{"formula": "ZrHfCa2SbP3", "sg": "Pm, no. 6", "xc": "vdW-DF3-opt2", "density of states within about 0.2 eV of the Fermi level [states/eV per atom]": 0.182}